Computed values

| crystal | case | method | result |
|---|---|---|---|
| aqueous [Fe(CN)3(H2O)3] complex | octahedral, doublet, ligand bound by 3 C; ligand, in any protonation state: cyanide | B3LYP-D4/C-PCM with 12 explicit outer waters | mean length of the bonds between Fe and ligand C 1.926 angstrom; average iron–water bond length 1.980 angstrom; hydrogen-bond number NHB (donor: solute, acceptor: outer waters) 6; number of hydrogen bonds accepted from outer-sphere water molecules 3 |
| aqueous [Fe(CN)6]⁴⁻ | octahedral, singlet, ligand bound by 6 C; ligand, in any protonation state: cyanide | B3LYP-D4/C-PCM with 12 explicit outer waters | mean length of the bonds between Fe and ligand C 1.930 angstrom; hydrogen-bond number NHB (donor: solute, acceptor: outer waters) 0.00; number of hydrogen bonds accepted from outer-sphere water molecules 11 |